Simulation summary

When a Ga-on-Sn substitution (Ga_Sn) in ordered Sn0.5Ge0.5O2 [No. 113] (site fraction 1/4) is calculated with DFT (r2SCAN), the cell parameter a is 4.566 Å, the length of lattice vector c is 6.043 Å, the doped-site bond distance d_avg, averaged over the 6 nearest neighbours is 1.990 Å and the volumetric strain based on volume per atom is -1.881 %.

We ran PBE+D3(BJ) on a freestanding sheet of alpha-PtO2 [No. 164] (number of layers: 4) and found that its EA is 5.5 eV.